Formula & Symmetry & System & Functional & Remark & Result \\
\hline
Cd$_4$S$_3$Te & Amm2 & +3% biaxial strain in the (010) plane & GGA-PBE & - & m$_h$* (harmonic average over directions) 0.191 m0; average in-plane stress (σ$_{xx}$ + σ$_{yy}$)/2 (tensile > 0) 2.223 GPa \\
mercury gallium sulfide & P$\bar{4}$2m & - & GGA-PBEsol & doubtful: it includes the strain energy of another functional's geometry & E$_f$ -0.56 eV atom⁻¹ \\
InAl$_6$ & C2/m & - & GGA-PBEsol & - & average volume per atom 17.6 Å³ per atom \\
cadmium metastannate & C2/m & - & MACE-MPA-0 (machine-learned potential) & - & average volume per atom 14.5 Å³ per atom \\
V$_2$TaNbO$_8$ & C222 & - & SevenNet-0 (machine-learned potential) & - & bulk elastic modulus 151 GPa \\
FeRu & P4/nmm & - & MS2 & - & mean density of states in a window of roughly ±0.2 eV centred on E$_F$ 0.948 states/eV per atom; near-E$_F$ spin polarization 4.31 %; largest local magnetic moment (spin contribution) 2.290 Bohr magnetons \\
AlB3N4 & R3m & at 3 GPa & GGA-PBE & - & electron effective mass m* 0.46 m0 \\
RuNi$_3$GeSi$_3$ & Pm & - & GGA-PBE & - & mass per unit volume 6.952 g/cm3; mean nearest-neighbour distance 2.340 Å; length of lattice vector a 5.509 Å; b lattice parameter 3.102 Å; cell length c 6.066 Å; lattice parameter β (conventional cell) 90.09 deg \\
WC-type tantalum(IV) carbide & P$\bar{6}$m2 & - & GGA-PBE & doubtful: it includes the strain energy of another functional's geometry & relative energy (rocksalt phase = 0) 415.4 meV atom⁻¹ \\
ScCu$_2$AlO$_4$ & C2/m & +1% biaxial strain in the (001) plane & GGA-PBEsol & - & maximum distance from Al to its first-shell neighbors 1.976 Å; strain perpendicular to the (001) plane -0.847 % \\
Mg$_2$MnSe$_3$ & C2/m & +2% biaxial strain in the (100) plane, other dimensions held & GGA-PBEsol & - & mean nearest-neighbour distance 2.717 Å; d$_{min}$(Mn–first shell) 2.702 Å; maximum distance from Mn to its first-shell neighbors 2.755 Å \\
hafnium zirconate & Pmmn & - & HSE06 & - & calculated electronic band gap 5.83 eV \\
WSiC$_2$ & P6$_3$mc & at 5 GPa & GGA-PBEsol & - & average volume per atom 11.3 Å³ per atom \\
V2CoAu & P4/mmm & - & MACE-MPA-0 (machine-learned potential) & - & E$_f$ 0.04 eV atom⁻¹ \\
Ga$_2$AlP$_3$ & I$\bar{4}$m2 & +1% uniaxial strain along [100] & GGA-PBEsol & - & cell length c 16.25 Å; mass per unit volume 3.532 g/cm3; mean nearest-neighbour distance 2.360 Å; d$_{min}$(P–first shell) 2.357 Å; maximum distance from P to its first-shell neighbors 2.369 Å; average transverse strain -0.242 % \\
AgIn$_3$ & I4/mmm & - & SevenNet-l3i5 (machine-learned potential) & - & E$_f$ 0.05 eV atom⁻¹ \\